With DFT (r2SCAN), we obtain for an O atom (bonded to 4 In; 3.71 Å from the defect) at an O vacancy (charge +2; the missing O was bonded to 2 In and 1 Zn; nearest metals In at 2.2 Å, In at 2.4 Å, Zn at 2.6 Å, Zn at 3.7 Å and Zn at 3.7 Å) in amorphous InGaZnO4 of low density (5.53 g/cm³) (remark: such values missed their lab check; a learned potential made the glass) a ¹⁷O C_Q of 2.65 MHz and a quadrupolar asymmetry parameter η$_Q$ of 0.53.